First-principles data

Formula; Symmetry; Theory; ΔEf [eV atom⁻¹]; experimental value
Lu4ZrTl3; I4/mcm, no. 140; r2SCAN; -0.3; -
LiCuAl2Se4; I-4, no. 82; r2SCAN; -1.0; -
Na2AgF6; P2_1/c, no. 14; r2SCAN+rVV10; -1.9; -
Mn2Sc7S10; C2/m; r2SCAN+rVV10; -2.0; -
LiAlSiO4; I-4; r2SCAN; -3.0; LiAlSiO4 (β-eucryptite): formation enthalpy = -2060 kJ/mol, or -3.0494 eV/atom (single crystal, 298 K)
KGd4N4F; I4/m; r2SCAN; -1.8; -
CaCu2P2; I4/mmm, no. 139; r2SCAN; -0.7; -
Mn2FeCl6; Pnnm, no. 58; HSE06+D3; -1.6; -
CsLa2I5; Cmcm, no. 63; HSE06+D3; -1.6; -
K3AlTe3; P2_1/c, no. 14; r2SCAN+rVV10; -1.1; -
BaB2S4; Cc; r2SCAN; -1.2; -
KTiF4; Cmcm, no. 63; r2SCAN+U; -3.5; -